DFT results

AM05 run on Cs2Ge3Te5(010) surface (C2/m, no. 12), slab thickness = 6.5 Å (remark: doubtful: it includes the strain energy of another functional's geometry) finished: surface formation energy = 0.2 J m⁻²
OFR2 run on V-Co compound V10Co (C2/m, no. 12), (110) face, slab thickness = 7.7 Å finished: work function φ = 4.0 eV
r2SCAN meta-GGA run on B3Hf6N2 (C2/m, no. 12) finished: enthalpy of formation = -1.1 eV per atom
DFT-LDA run on Au-Cu-Sn-Bi compound AuCuSnBi (P3m1, no. 156) (remark: doubtful: it includes the strain energy of another functional's geometry) finished: enthalpy of formation = 0.0 eV per atom
HSE12s run on CHf3N4Zr2 (C2/m, no. 12) finished: density of states N(E) averaged over approximately EF ± 0.4 eV = 0.236 states/eV per atom
rev-vdW-DF2 run on S2Sb3Se (P1, no. 1) (remark: doubtful) finished: density of states N(E) averaged over approximately EF ± 0.4 eV = 0.154 states/eV per atom
r2SCAN meta-GGA run on Ag-Pd-Sn compound Ag3Pd2Sn (C2, no. 5) finished: transverse wave speed cT in a polycrystalline solid = 1.744 km s⁻¹, Debye temperature ΘD from the average sound velocity = 227.5 K
r2SCAN meta-GGA run on Al2AsInP2(10-10) surface (P6_3mc, no. 186), slab thickness = 10.4 Å finished: calculated electronic band gap = 1.2 eV
SG4 run on platinum indium fluoride (PtInF6) (C2/m, no. 12) (remark: doubtful: a missing or small moment may come from starting with too little spin, or none) finished: density of states N(E) averaged over approximately EF ± 0.4 eV = 0.346 states/eV per atom
r2SCAN+D3(BJ) run on GeS5Se5Sn4 (Cm, no. 8) (remark: doubtful) finished: hole eff. mass (directional harmonic avg.) = 0.671 mₑ
SevenNet-l3i5 (machine-learned potential) run on Ir4N3P5 (P1, no. 1) finished: enthalpy of formation = -0.2 eV per atom
GGA-PBEsol run on Mo-Co-Al compound MoCo2Al (Fm-3m, no. 225), (110) face, slab thickness = 10.3 Å finished: net magnetic moment μ = 0.3 μB per atom
HISS run on Ta-V-Fe compound TaVFe (Imma, no. 74) (remark: doubtful: it relaxed to a cell whose proportions differ from the given one's by over 8%) finished: density of states N(E) averaged over approximately EF ± 0.4 eV = 0.401 states/eV per atom
GGA-PBEsol run on Mg-Sc-Rh-Zn compound MgScRhZn (F-43m, no. 216), (110) face, slab thickness = 4.5 Å finished: density of states N(E) averaged over approximately EF ± 0.2 eV = 1.013 states/eV per atom
HSE06 hybrid DFT run on Ba2CuO8P2(001) surface (C2/m, no. 12), slab thickness = 13.2 Å (remark: not the ground state) finished: calculated electronic band gap = 3.6 eV
PET-MAD-S 1.6 (machine-learned potential) run on Al4SbTe3 (I4/mmm) finished: K0 = 65 GPa